DFT results

| formula | symmetry | case | functional | remark | result |
|---|---|---|---|---|---|
| Hf2Co2Zn | Immm | (100) surface, 8.0 Å film | DFT-r2SCAN | - | mean distance to the nearest neighbour 2.426 Å; distance between the film's outermost nuclei 6.253 Å; shortest distance between two atoms 2.250 Å |
| SnTe | Pnma | sheet, 3 layers | r2SCAN+rVV10 | - | mean distance to the nearest neighbour 2.921 Å; height between the outermost atoms 15.27 Å; mean spacing of the layers 6.142 Å |
| HfPdGa2 | Pnma | (100) surface, 13.0 Å film | DFT-r2SCAN | - | mean distance to the nearest neighbour 2.586 Å; distance between the film's outermost nuclei 12.19 Å; shortest distance between two atoms 2.423 Å |
| Zr₄CoAg(101) | P4/mcc, tetragonal | 6.2-Å-thick slab | DFT-r2SCAN | - | mean distance to the nearest neighbour 2.591 Å; distance between the film's outermost nuclei 4.909 Å; shortest distance between two atoms 2.374 Å |
| V₂WMo₂(0001) | R3̄m, rhombohedral | 4.4-Å-thick slab | DFT-r2SCAN | - | mean distance to the nearest neighbour 2.339 Å; distance between the film's outermost nuclei 3.051 Å; shortest distance between two atoms 2.269 Å |
| CaAg₂In(101̄0) | P6₃/mmc, hexagonal | 8.2-Å-thick slab | DFT-r2SCAN | - | mean distance to the nearest neighbour 2.892 Å; distance between the film's outermost nuclei 6.576 Å; shortest distance between two atoms 2.762 Å |
| Cs2PbCl2At2 | I4/mmm | (100) surface, 5.7 Å film | DFT-HSE06 | - | mean distance to the nearest neighbour 3.102 Å; distance between the film's outermost nuclei 3.331 Å; shortest distance between two atoms 2.671 Å |
| ScZr₅Zn₄(110) | P4/mmm, tetragonal | 9.2-Å-thick slab | DFT-r2SCAN | - | mean distance to the nearest neighbour 2.843 Å; distance between the film's outermost nuclei 7.334 Å; shortest distance between two atoms 2.738 Å |
| Zr₅In₃ | - | (110)-oriented slab, ~8 Å thick ({101} of the parent tetragonal lattice), outermost In replaced by Al | DFT-PBEsol | - | mean distance to the nearest neighbour 2.994 Å; height between the outermost atoms 5.248 Å; distance from a replaced site to the nearest atom of the rest of the film 2.995 Å |
| La₆ZnIn(100) | I4/mmm, tetragonal | 13.2-Å-thick slab | DFT-r2SCAN | - | mean distance to the nearest neighbour 3.327 Å; distance between the film's outermost nuclei 11.37 Å; shortest distance between two atoms 3.231 Å |
| Pd2In3 | - | (100) film, about 11 Å thick, with Mg for the outermost In | DFT-PBEsol | - | mean distance to the nearest neighbour 2.686 Å; height between the outermost atoms 9.218 Å; distance from a replaced site to the nearest atom of the rest of the film 2.696 Å |
| BaPt₂In(101̄0) | P6₃/mmc, hexagonal | 4.0-Å-thick slab | DFT-r2SCAN | - | mean distance to the nearest neighbour 2.749 Å; distance between the film's outermost nuclei 4.459 Å; shortest distance between two atoms 2.726 Å |
| Mn2RuSn | F-43m | (110) surface, 8.6 Å film | DFT-PBEsol | doubtful | mean distance to the nearest neighbour 2.578 Å; distance between the film's outermost nuclei 8.070 Å; shortest distance between two atoms 2.459 Å |
| YPd₂Sn(101̄0) | P6₃/mmc, hexagonal | 3.9-Å-thick slab | DFT-r2SCAN | - | mean distance to the nearest neighbour 2.683 Å; distance between the film's outermost nuclei 2.554 Å; shortest distance between two atoms 2.665 Å |
| UBi2 | P4/nmm | (100) surface, 11.0 Å film | DFT-PBEsol | not the ground state | mean distance to the nearest neighbour 3.114 Å; distance between the film's outermost nuclei 9.173 Å; shortest distance between two atoms 3.051 Å |
| Zn₂In₂O₅(112̄0) | R3m, rhombohedral | 6.9-Å-thick slab | DFT-HSE06 | - | mean distance to the nearest neighbour 1.994 Å; distance between the film's outermost nuclei 5.647 Å; shortest distance between two atoms 1.895 Å |